Computed values

amorphous Al<sub>2</sub>O<sub>3</sub> with 7.2 OH groups/nm², surface Al atom (bonded to 3 O, and to O of the adsorbate; 1.5 Å below the adsorbate-free surface's top heavy atom) beside intact adsorbed Ti(OiPr)4, areal coverage of 0.45 per square nanometer by r2SCAN ΔSCF on r2SCAN+rVV10 geometries (remark: its lab check passed, but had no case like this; one small patch, and a learned potential made the glass; the surface is metastable, as it has a lower form; its calibration, in a metal, may not carry over; a bond of the surface opens) → Al 2p3/2 binding energy (referenced to the vacuum level of the adsorbate-free surface, calibrated to one measured line) 79.56 eV
AlN(0001), with three F for every four top Al atoms, surface Al atom (bonded to 3 N and F; 1.8 Å below the adsorbate-free surface's top heavy atom) beside intact adsorbed acetic acid, coverage 1.00 per nm² by PBEsol ΔSCF on r2SCAN+rVV10 geometries (remark: its lab check passed, but had no case like this; the slab has an unscreened polarization field; the slab's own field lowers the top's lines by roughly 0.55 eV against the substrate's; its calibration, in a metal, may not carry over; a bond of the surface opens) → Al 2p3/2 binding energy (referenced to the vacuum level of the adsorbate-free surface, calibrated to one measured line) 80.72 eV
bare Al(111), surface Al atom (bonded to 6 Al, and to O of the adsorbate; 0.3 Å above the adsorbate-free surface's top heavy atom) beside the adsorbed product of the step Cu(acac)2 → Cu(acac)* + acac*, coverage 0.91 per nm² by RPBE ΔSCF on r2SCAN+rVV10 geometries (remark: its lab check passed, but had no case like this; the product may have lower forms) → Al 2p3/2 core-level binding energy relative to E<sub>F</sub> (calibrated against one experimental peak) 73.25 eV, Al 2p3/2 BE shift from the substrate signal 0.61 eV